DFT results

cubic Cs4AgH3 (Pm-3m)
functional: DD-RSH-CAM with spin-orbit coupling
calculated excess of the least direct gap over the band gap by DD-RSH-CAM: 0.00 eV

cubic Cs2LiAcBr6 (Fm-3m)
functional: DD-RSH-CAM with spin-orbit coupling
calculated excess of the least direct gap over the band gap by DD-RSH-CAM: 0.00 eV

trigonal CaZn2P2 (P-3m1)
functional: DD-RSH-CAM with spin-orbit coupling
calculated excess of the least direct gap over the band gap by DD-RSH-CAM: 0.57 eV

Na2LiAs (P63/mmc)
functional: DD-RSH-CAM with spin-orbit coupling
calculated excess of the least direct gap over the band gap by DD-RSH-CAM: 0.00 eV

Ca2BeN2 (C2/m)
functional: DD-RSH-CAM
calculated excess of the least direct gap over the band gap by DD-RSH-CAM: 0.02 eV

tetragonal NaBeP (P4/nmm)
functional: DD-RSH-CAM
calculated excess of the least direct gap over the band gap by DD-RSH-CAM: 0.06 eV

orthorhombic BiSeBr (Pnma)
functional: DD-RSH-CAM with spin-orbit coupling
calculated excess of the least direct gap over the band gap by DD-RSH-CAM: 0.07 eV

tetragonal CsAgH2 (I-42d)
functional: DD-RSH-CAM with spin-orbit coupling
calculated excess of the least direct gap over the band gap by DD-RSH-CAM: 0.08 eV

delafossite LuAgO2 (R-3m)
functional: DD-RSH-CAM with spin-orbit coupling
calculated excess of the least direct gap over the band gap by DD-RSH-CAM: 1.00 eV

cubic Cs2PoI6 (Fm-3m)
functional: DD-RSH-CAM with spin-orbit coupling
calculated excess of the least direct gap over the band gap by DD-RSH-CAM: 0.02 eV

NaAgI2 (P4/mmm)
functional: DD-RSH-CAM with spin-orbit coupling
calculated excess of the least direct gap over the band gap by DD-RSH-CAM: 0.67 eV

trigonal Li2TeI6 (P-31m)
functional: DD-RSH-CAM with spin-orbit coupling
calculated excess of the least direct gap over the band gap by DD-RSH-CAM: 0.00 eV

tetragonal Cs3BiBr6 (I4/m)
functional: DD-RSH-CAM with spin-orbit coupling
calculated excess of the least direct gap over the band gap by DD-RSH-CAM: 0.00 eV

tetragonal Li2PbGeS4 (I-42m)
functional: DD-RSH-CAM with spin-orbit coupling
calculated excess of the least direct gap over the band gap by DD-RSH-CAM: 0.04 eV

hexagonal Rb2NaP (P63/mmc)
functional: DD-RSH-CAM with spin-orbit coupling
calculated excess of the least direct gap over the band gap by DD-RSH-CAM: 0.00 eV

tetragonal Na6BiH2Br (P4/mmm)
functional: DD-RSH-CAM with spin-orbit coupling
calculated excess of the least direct gap over the band gap by DD-RSH-CAM: 0.00 eV

Na5LiSbP (P-6m2)
functional: DD-RSH-CAM with spin-orbit coupling
calculated excess of the least direct gap over the band gap by DD-RSH-CAM: 0.00 eV

RbAlSiS4 (I-4)
functional: DD-RSH-CAM with spin-orbit coupling
calculated excess of the least direct gap over the band gap by DD-RSH-CAM: 0.15 eV

monoclinic CuSe2Br (P21/c)
functional: DD-RSH-CAM with spin-orbit coupling
calculated excess of the least direct gap over the band gap by DD-RSH-CAM: 0.04 eV

monoclinic AlSbBr6 (Cm)
functional: DD-RSH-CAM with spin-orbit coupling
calculated excess of the least direct gap over the band gap by DD-RSH-CAM: 0.04 eV

HT-Li3InBr6
functional: DD-RSH-CAM with spin-orbit coupling
calculated excess of the least direct gap over the band gap by DD-RSH-CAM: 0.00 eV

monoclinic Mg3TeSeS (Cc)
functional: DD-RSH-CAM with spin-orbit coupling
calculated excess of the least direct gap over the band gap by DD-RSH-CAM: 0.00 eV

rhombohedral In2Se2S (R-3m)
functional: DD-RSH-CAM with spin-orbit coupling
calculated excess of the least direct gap over the band gap by DD-RSH-CAM: 0.46 eV

BaZnOS (Cmcm)
functional: DD-RSH-CAM with spin-orbit coupling
calculated excess of the least direct gap over the band gap by DD-RSH-CAM: 0.38 eV

matlockite-type PbBrF
functional: DD-RSH-CAM with spin-orbit coupling
calculated excess of the least direct gap over the band gap by DD-RSH-CAM: 0.00 eV

defect chalcopyrite ZnGa2S4 (I-4)
functional: DD-RSH-CAM with spin-orbit coupling
calculated excess of the least direct gap over the band gap by DD-RSH-CAM: 0.00 eV

hexagonal Pb2HgF6 (P-62m)
functional: DD-RSH-CAM with spin-orbit coupling
calculated excess of the least direct gap over the band gap by DD-RSH-CAM: 0.32 eV

monoclinic Rb2GeSe3 (C2/m)
functional: DD-RSH-CAM with spin-orbit coupling
calculated excess of the least direct gap over the band gap by DD-RSH-CAM: 0.10 eV

cubic MgCdS2 (F-43m)
functional: DD-RSH-CAM with spin-orbit coupling
calculated excess of the least direct gap over the band gap by DD-RSH-CAM: 0.00 eV

hexagonal Zr2N2Se (P63/mmc)
functional: DD-RSH-CAM with spin-orbit coupling
calculated excess of the least direct gap over the band gap by DD-RSH-CAM: 1.36 eV

rhombohedral Cs2Tl5Br7 (R-3m)
functional: DD-RSH-CAM with spin-orbit coupling
calculated excess of the least direct gap over the band gap by DD-RSH-CAM: 0.32 eV

orthorhombic ZnGeAsP (I212121)
functional: DD-RSH-CAM with spin-orbit coupling
calculated excess of the least direct gap over the band gap by DD-RSH-CAM: 0.04 eV